Simulation summary

- amorphous InGaZnO4 of low density (4.75 g/cm³), O vacancy holding two H (charge +1; as H2; the missing O was bonded to 1 Ga and 2 Zn; nearest metals Ga at 1.8 Å, Zn at 2.6 Å, Zn at 2.8 Å, In at 3.1 Å and Ga at 3.7 Å): HSE06 on r²SCAN geometries (remark: not checked against measurements; a learned potential made the glass; the structure isn't a minimum in HSE06; this form is never the stable one in HSE06) In, Ga and H hyperfine-induced ESR width (SD of the full spectrum about its centre) 121.3 mT, RMS field spread σB of the whole In, Ga and H EPR hyperfine pattern about its center of gravity (largest single-nucleus contribution excluded) 2.6 mT, participation ratio P of the spin distribution (~170-atom cell, whole cell = 1) 0.022
- amorphous mixed oxide of indium, gallium and zinc in the atomic proportions 3:1:2, O vacancy (charge +1; the missing O was bonded to 1 In, 1 Ga and 2 Zn; nearest metals In at 1.8 Å, Zn at 2.2 Å, Zn at 2.6 Å, Ga at 3.0 Å and Ga at 3.6 Å): LAK on r²SCAN geometries (remark: not checked against measurements; a learned potential made the glass; this form is never the stable one in HSE06) In, Ga and H hyperfine-induced ESR width (SD of the full spectrum about its centre) 496.1 mT, RMS field spread σB of the whole In, Ga and H EPR hyperfine pattern about its center of gravity (largest single-nucleus contribution excluded) 10.1 mT, participation ratio P of the spin distribution (~170-atom cell, whole cell = 1) 0.035
- Ga-Zn-O in the amorphous phase (Ga:Zn at. ratio 1:5), O vacancy (charge +1): LAK on r²SCAN geometries (remark: not checked against measurements; a learned potential made the glass; such forms are almost never the stable ones; some sites may ionize in a larger cell; some sites aren't minima in HSE06) mean overall electron spin resonance rms line width due to In, Ga and H hyperfine structure across 30 sites 30.1 mT, minimum standard deviation of the full EPR spectrum due to In, Ga and H hyperfine coupling among 30 sites 0.2 mT, largest overall EPR linewidth (standard deviation) from In, Ga and H hyperfine interactions across 30 sites 83.9 mT, standard deviation (1σ) across 30 sites of the overall rms ESR linewidth from In, Ga and H hyperfine coupling 30.6 mT
- In-Ga-O in the amorphous phase (In:Ga at. ratio 1:1), O vacancy (charge +1): DFT-r2SCAN (remark: not checked against measurements; a learned potential made the glass; such forms are almost never the stable ones; some sites may ionize in a larger cell; some sites aren't minima in HSE06) mean overall electron spin resonance rms line width due to In, Ga and H hyperfine structure across 26 sites 224.9 mT, minimum standard deviation of the full EPR spectrum due to In, Ga and H hyperfine coupling among 26 sites 48.5 mT, largest overall EPR linewidth (standard deviation) from In, Ga and H hyperfine interactions across 26 sites 784.3 mT, standard deviation (1σ) across 26 sites of the overall rms ESR linewidth from In, Ga and H hyperfine coupling 197.4 mT
- amorphous In-Ga-Zn oxide (In:Ga:Zn = 1:2:1), O vacancy (charge +1; the missing O was bonded to 1 In and 2 Ga; nearest metals Ga at 1.7 Å, In at 2.0 Å, Ga at 2.4 Å, Zn at 2.7 Å and Ga at 3.6 Å): DFT-r2SCAN (remark: not checked against measurements; a learned potential made the glass; this form is never the stable one in HSE06) In, Ga and H hyperfine-induced ESR width (SD of the full spectrum about its centre) 137.9 mT, RMS field spread σB of the whole In, Ga and H EPR hyperfine pattern about its center of gravity (largest single-nucleus contribution excluded) 60.7 mT, participation ratio P of the spin distribution (~170-atom cell, whole cell = 1) 0.051
- amorphous In-Ga-Zn oxide (In:Ga:Zn = 2:3:1), O vacancy holding one H (charge 0; as H on metal; the missing O was bonded to 1 In and 2 Ga; nearest metals In at 1.8 Å, Ga at 1.9 Å, Ga at 2.4 Å, Zn at 2.8 Å and In at 3.0 Å): HSE06 on r²SCAN geometries (remark: not checked against measurements; a learned potential made the glass; this form is never the stable one in HSE06) In, Ga and H hyperfine-induced ESR width (SD of the full spectrum about its centre) 134.3 mT, RMS field spread σB of the whole In, Ga and H EPR hyperfine pattern about its center of gravity (largest single-nucleus contribution excluded) 64.8 mT, participation ratio P of the spin distribution (~170-atom cell, whole cell = 1) 0.049
- amorphous mixed oxide of indium, gallium and zinc in the atomic proportions 1:1:2, O vacancy holding one H (charge 0; as H on metal; the missing O was bonded to 1 In and 2 Zn; nearest metals In at 1.6 Å, Zn at 2.2 Å, Zn at 2.4 Å, Zn at 3.1 Å and Ga at 3.4 Å): LAK on r²SCAN geometries (remark: not checked against measurements; a learned potential made the glass; it may ionize in a larger cell; this form is never the stable one in HSE06) In, Ga and H hyperfine-induced ESR width (SD of the full spectrum about its centre) 347.9 mT, RMS field spread σB of the whole In, Ga and H EPR hyperfine pattern about its center of gravity (largest single-nucleus contribution excluded) 27.3 mT, participation ratio P of the spin distribution (~160-atom cell, whole cell = 1) 0.046
- Ga-Zn-O in the amorphous phase (Ga:Zn at. ratio 5:1), O vacancy holding one H (charge 0; as H on metal; the missing O was bonded to 3 Ga; nearest metals Ga at 1.7 Å, Ga at 1.9 Å, Ga at 2.1 Å, Ga at 3.4 Å and Ga at 3.5 Å): DFT-r2SCAN (remark: not checked against measurements; a learned potential made the glass; it may ionize in a larger cell; this form is never the stable one in HSE06) In, Ga and H hyperfine-induced ESR width (SD of the full spectrum about its centre) 80.8 mT, RMS field spread σB of the whole In, Ga and H EPR hyperfine pattern about its center of gravity (largest single-nucleus contribution excluded) 46.0 mT, participation ratio P of the spin distribution (~170-atom cell, whole cell = 1) 0.051